At the HSE06 on r²SCAN+rVV10 geometries level, GaN, layered hexagonal, buckling suppressed by constraint, B dopant on 16.7% of cation sites (epitaxial constraint: wurtzite-phase (0001), biaxial strain -2%, single quasirandom configuration, Ga$_{40}$B$_{8}$N$_{48}$) (remark: not checked against measurements) shows an anion-aligned VBM shift from the wurtzite film of -0.25 eV and a lowest unoccupied eigenvalue with the wurtzite film's set to zero (anion alignment) of -0.65 eV.
At the HSE06 on r²SCAN+rVV10 geometries level, layered hexagonal (held flat) AlN with B on 8.33% of the cation sites (clamped to the wurtzite phase's (0001) plane at -3% biaxial strain, one quasi-random Al44B4N48 cell) (remark: not checked against measurements) shows an anion-aligned VBM shift from the wurtzite film of 0.67 eV and a lowest unoccupied eigenvalue with the wurtzite film's set to zero (anion alignment) of -0.33 eV.
At the HSE06 on r²SCAN+rVV10 geometries level, Mg/Ta co-substituted AlN in the layered hexagonal phase, kept flat, with cation-site fractions of 25% and 12.5%, respectively (epitaxial constraint: wurtzite-phase (0001), biaxial strain +1%, single quasirandom configuration, Al$_{30}$Mg$_{12}$Ta$_{6}$N$_{48}$) (remark: not checked against measurements) shows an anion-aligned VBM shift from the wurtzite film of 0.42 eV and a lowest unoccupied eigenvalue with the wurtzite film's set to zero (anion alignment) of -0.77 eV.
At the HSE06 on r²SCAN+rVV10 geometries level, GaN, layered hexagonal, buckling suppressed by constraint, B dopant on 4.17% of cation sites (epitaxial constraint: wurtzite-phase (0001), biaxial strain -3%, single quasirandom configuration, Ga$_{46}$B$_{2}$N$_{48}$) (remark: not checked against measurements) shows an anion-aligned VBM shift from the wurtzite film of -0.25 eV and a lowest unoccupied eigenvalue with the wurtzite film's set to zero (anion alignment) of -0.79 eV.